Computed values

Task: estimate the r2SCAN result for the (121) surface plane of NbSi (Immm).
Answer: surface energy γ 2.07 J m⁻²

Task: estimate the LDA result for the (10-17) surface plane of As3Te4 (R-3m).
Answer: surface energy γ 0.32 J m⁻²

Task: estimate the r2SCAN+rVV10 result for the (10-11) surface plane of Rh5Te8 (P-3m1).
Answer: surface energy γ 0.70 J m⁻²

Task: estimate the r2SCAN result for the (2-10) surface of Ag8Ga7BSe8S8 (P1).
Answer: surface energy γ 0.37 J m⁻²

Task: estimate the r2SCAN result for the (110) surface plane of GaVO4 (I-4) (remark: may be polar).
Answer: surface energy γ 0.86 J m⁻²

Task: estimate the r2SCAN result for the (131) surface plane of Ti3ON (C2/m).
Answer: surface energy γ 1.55 J m⁻²

Q: What does r2SCAN give for the (001) surface of CaBiS2I (C2/m)?
A: The surface energy γ is 0.19 J m⁻².

Task: estimate the r2SCAN result for the (110) surface of Nb5W3 (P4/mmm).
Answer: surface energy γ 2.68 J m⁻²

Q: What does r2SCAN+rVV10 give for the (010) surface plane of AgIn4AlSe8 (P2)?
A: The surface energy γ is 0.31 J m⁻².

Task: estimate the r2SCAN+U result for the (02-3) surface plane of Nd8BiCr7O24 (P-1).
Answer: surface energy γ 1.20 J m⁻²

Task: estimate the r2SCAN result for the (210) surface plane of CaAl12 (I4/mmm).
Answer: surface energy γ 0.94 J m⁻²

Task: estimate the r2SCAN result for the (100) surface plane of KHg (P-1).
Answer: surface energy γ 0.18 J m⁻²